DFT-HSE06 gives CrB-type TaB (structure optimized with r2SCAN, axes chosen so that b > a > c) a product ρλ of resistivity and mean free path (constant mean free path, along a) of 19.5 ×10⁻¹⁶ Ω m², a product ρλ of resistivity and mean free path (constant mean free path, along b) of 13.2 ×10⁻¹⁶ Ω m², a product ρλ of resistivity and mean free path (constant mean free path, along c) of 13.0 ×10⁻¹⁶ Ω m² and a product ρλ of resistivity and mean free path (constant mean free path, from the conductivity's mean over directions) of 14.7 ×10⁻¹⁶ Ω m².
ωB97M-V//ωB97X-D3(BJ) predicts that the gas-phase dissociative electron attachment e⁻ + GeHMe2 → GeMe2⁻ + H (remark: not checked against measurements) has a thermochemical threshold energy at 0 K of 1.76 eV.
PBE0-D3(BJ)//ωB97X-D3(BJ) gives the gas-phase dissociative ionization e⁻ + SeI → Se + I⁺ + 2 e⁻ (remark: not checked against measurements) a thermochemical threshold energy at 0 K of 12.49 eV.
r²SCAN+rVV10 predicts that wurtzite AlN with Si on 2.08% of the cation sites and C on 2.08% of the anion sites (stress-free, one quasi-random Al47SiCN47 cell) has a static permittivity perpendicular to c (at fixed strain) of 7.83 and a static permittivity along c (at fixed strain) of 9.27.
rev-vdW-DF2//r²SCAN+rVV10 gives the reaction H* + H* → H2(g) (recombinative desorption) at neighbouring atoms of two dimers in one row (Si-H and Si-H) on H-covered Si(001)-2×1, with one Sn atom as the first atom's partner in its dimer (2.36 nm² cell) (remark: not checked against measurements) a reaction energy (to the separated products) of 2.24 eV, a reaction energy (to the adsorbed products, before desorption) of 2.17 eV and a desorption energy of the gaseous product of 0.08 eV.
DFT-r2SCAN gives Sc-doped GaN in the planar-constrained layered hexagonal phase (25% cation substitution, dopants sequentially filling neighboring (0001) planes) (σ = 0, Ga36Sc12N48 supercell) a lattice constant a of 3.455 Å and a lattice constant c of 4.482 Å.
r²SCAN + a Boltzmann size-effect model gives Ti3AlC2 MAX phase ((11-20) surface orientation, [1-100] transport direction, no grain boundaries, purely diffuse surface scattering) (remark: not checked against measurements; its bulk resistivity comes from a calculation that missed its lab check) a square-wire resistivity at 295 K (5 nm wide) of 29.6 μΩ cm, a square-wire resistivity at 295 K (10 nm wide) of 21.3 μΩ cm and a square-wire resistivity at 295 K (20 nm wide) of 16.8 μΩ cm.
LAK on r²SCAN geometries gives a Zn atom (neighbours O at 1.86, 1.90, 1.92 and 2.28 Å; nearest metal Zn at 2.89 Å; 2.9 Å from the defect) at interstitial H (charge 0; as H on metal; nearest metals Zn at 1.8 Å, Ga at 2.8 Å, Zn at 2.9 Å, Zn at 3.0 Å and Zn at 3.2 Å) in amorphous indium gallium zinc oxide with an atomic ratio of In:Ga:Zn = 1:3:6 (remark: a learned potential made the glass; the structure isn't a minimum in HSE06; this form is never the stable one in HSE06) a net s spin on the atom (in its PAW sphere) of -0.001 electrons, a net p spin on the atom (in its PAW sphere) of -0.002 electrons and a net d spin on the atom (in its PAW sphere) of 0.000 electrons.
BEEF-vdW on rescaled rev-vdW-DF2 geometries predicts that substitutional Cu on the Ta site 0.6 Å below the N-terminated ε-TaN(10-11) surface (remark: the same calculation in rev-vdW-DF2 missed its lab check on pure metals) has a substitution energy (Cu taken from solid Cu, Ta returned to solid Ta) of 1.51 eV and a segregation energy (from the like site 3.7 Å deep, negative if this site is favored) of -2.67 eV.
r²SCAN-D4//PBE0-D3(BJ) predicts that the gas-phase reaction SnF4(AsH3) → SnF4 + AsH3 (remark: not checked against measurements) has a bond dissociation enthalpy at 298 K of 45.6 kJ/mol.
rev-vdW-DF2 gives the reaction CoCl2(g) → Co(s) + Cl2(g) (remark: this method missed its lab check, putting depositions too far uphill) an electronic reaction energy of 0.22 eV, a reaction free energy with each gas at 1 bar (200 °C) of 0.44 eV, a reaction free energy with each gas at 1 bar (300 °C) of 0.48 eV and a reaction free energy with each gas at 1 bar (400 °C) of 0.53 eV.
rev-vdW-DF2 predicts that the transfer of one nitrogen atom from adsorbed MoNI3 to the Mo/N-terminated β-Mo2N(001) surface to leave adsorbed MoI3 (remark: this method missed its lab check; the program warned about an electronic state; the barrier may be far too high, as the path may not begin at the reactant's lowest pose; only an estimate, as no saddle converged) has an activation barrier from the adsorbed reactant of 1.08 eV.
DFT-r2SCAN gives an O atom (bonded to 2 In and 1 Ga; 3.19 Å from the defect) at an O vacancy (charge 0; the missing O was bonded to 2 In and 1 Ga; nearest metals In at 1.7 Å, In at 2.1 Å, Ga at 2.4 Å, Ga at 3.1 Å and Ga at 3.4 Å) in melt-quenched amorphous InGaZnO4 (quench rate 270 K/ps) (remark: not checked against measurements; a learned potential made the glass; the structure isn't a minimum in HSE06; with the core hole its sign may differ) an initial-state O 1s binding-energy shift (relative to its element's mean in the defect-free film) of -0.26 eV and an initial-state O 1s binding-energy shift (relative to the same atom without the defect) of -0.04 eV.
DFT-PBEsol gives YIr4B4 (P42/n) (r2SCAN structure) a ballistic conductance per area (across the (001) plane) of 0.371 ×10¹⁵ S/m², a ballistic conductance per area (across the (100) plane) of 0.189 ×10¹⁵ S/m², a ballistic conductance per area (across the (110) plane) of 0.193 ×10¹⁵ S/m², a ballistic conductance per area (across the (101) plane) of 0.345 ×10¹⁵ S/m² and a ballistic conductance per area (across the (111) plane) of 0.324 ×10¹⁵ S/m².
rev-vdW-DF2 on r²SCAN+rVV10 geometries predicts that the reaction Si-O + HBr → Si-Br + H-O of one molecule with one Si-O bond in low-k organosilicate glass (SiCOH) with a 1:1 CH3:Si ratio (Si22C22O33H66 supercell) (single site chosen for low product energy, bond length: 1.65 Å, attacked Si coordination: 3 O + 1 C, leaving O coordination: 2 Si, bond angle at that O: 128°) (remark: not checked against measurements; the glass is a bond-switching model) has an energy of the molecule beside the bond before it reacts (relative to the free gas and the empty glass) of -0.13 eV.
r²SCAN+rVV10 gives the reaction Hf(NMe2)4 → C8H23HfN4* + H* (by C-H scission; Hf(NMe2)4 = tetrakis(dimethylamido)hafnium) at a full inhibitor layer of C6H6 (bound by C6H6 → C6H5* + ½ H2; 2.7 per nm²) on bare W(110) (1.48 nm² cell) (remark: not checked against measurements) a transition-state energy (relative to the separated reactants) of 0.68 eV, an activation barrier (from the adsorbed state) of 1.64 eV and a shift of the transition-state energy by the inhibitor (inhibited less uninhibited surface, each at its best site) of 4.30 eV.
r²SCAN+rVV10 gives tetragonal P42/nmc Hf0.5Zr0.5O2 with Gd substituting 12.5% of the cation sites and charge-compensating vacancies on 3.12% of the O sites (-2% biaxial strain relative to the polar phase's (111) plane, lowest-energy orientation for this phase, one Hf14Zr14Gd4O62 SQS cell) (remark: this method missed its lab check; the tetragonal cell is distorted, and is tetragonal only on average; nearer to cubic than to tetragonal) a mean static permittivity (at fixed strain) of 27.6, a static permittivity normal to the film (at fixed strain, with its fourfold axis at about 55° to the film's normal) of 30.5, a lowest principal static permittivity (at fixed strain) of 24.6, a middle principal static permittivity (at fixed strain) of 26.9 and a highest principal static permittivity (at fixed strain) of 31.3.
ωB97M-V/SMD//B3LYP-D4 predicts that the aqueous cleavage of the Si-H bond of Si(OSiH3)(SiH3)(OH)-H (a cluster model of silicon with oxygen) by F⁻ (3 further explicit waters, etchant at 1 mol/L, associative path) (remark: this method missed its lab check) has an electronic energy of the reactant complex relative to the separated reactants of -45.8 kJ/mol, an electronic energy of the first transition state relative to the separated reactants (Si-F forms) of -40.3 kJ/mol, an electronic energy of the intermediate relative to the separated reactants (adduct) of -53.9 kJ/mol, an electronic energy of the second transition state relative to the separated reactants (Si-H breaks and 2 H transfers) of 8.5 kJ/mol and an electronic energy of the product complex relative to the separated reactants of -105.5 kJ/mol.
scalar-relativistic LDA predicts that an isolated pair of neutral Sc and Kr atoms (lowest electronic state found, relative to the separate atoms) (remark: not checked against measurements) has an interaction energy (0.6 Å apart) of 757.7 eV, an interaction energy (0.7 Å apart) of 471.6 eV, an interaction energy (0.8 Å apart) of 305.1 eV, an interaction energy (0.9 Å apart) of 198.9 eV, an interaction energy (1 Å apart) of 131.0 eV and an interaction energy (1.1 Å apart) of 88.27 eV.
a collision-limit estimate on ωB97M-V//PBE0-D3(BJ) gives the gas-phase reaction Cr(PF3)3 → Cr(PF3)2 + PF3 (remark: not checked against measurements; a ground state's spin is unsure) a log10 of an upper bound on the high-pressure rate constant in s⁻¹ (200 °C) of 8.2, a log10 of an upper bound on the high-pressure rate constant in s⁻¹ (300 °C) of 9.9 and a log10 of an upper bound on the high-pressure rate constant in s⁻¹ (400 °C) of 11.2.
rev-vdW-DF2 gives SiC(CH3)(NCH3)2 adsorbed on Ru(10-11) a net Bader charge on the adsorbate of -0.24 e, a work function change on adsorption (one adsorbate per 0.93 nm²) of -1.30 eV and a highest harmonic wavenumber of the adsorbate of 3049 cm-1.
r²SCAN with HSE06 band edges predicts that the point defect H_F in alpha-CaF2 (at the chemical-potential limit giving the lowest formation energy, Δμ(H) = -1 eV, Δμ(F) = -6.36 eV (elemental references)) (remark: not checked against measurements) has a formation energy with Fermi level at valence band top (charge +2) of -8.73 eV, a formation energy with Fermi level at valence band top (charge +1) of -3.40 eV, a formation energy with Fermi level at valence band top (charge 0) of 0.06 eV, a formation energy with Fermi level at valence band top (charge -1) of 9.51 eV, a formation energy with Fermi level at valence band top (charge -2) of 18.92 eV and a formation energy with Fermi level in mid gap of 0.06 eV.
rev-vdW-DF2 predicts that the splitting of CH2OH* into CH2* and OH* on the Al3Ti(110) surface with aluminum as the outermost layer has a C-O distance in the transition state (breaking bond) of 1.89 Å, a magnitude of the transition state's imaginary frequency (rigid slab) of 400 cm-1, a net Bader charge on the adsorbate in the transition state of -1.35 e and a zero-point correction to the forward barrier of -0.10 eV.
r²SCAN on r²SCAN+rVV10 geometries gives a C atom (bonded to 3 H and Al, and to Si of the surface) of intact adsorbed AlHMe2 on p(2×2) asymmetric-dimer reconstruction of clean Si(100) (surface coverage 0.85 nm⁻²) (remark: at best metastable, as a reacted form is lower) a Bader charge of C (ground state) of -0.98 e, a Bader charge of C (with the core hole, counting its charge) of -1.51 e and an adsorbate's gain of Bader electrons with the core hole (which overstates the charge transfer) of 0.34.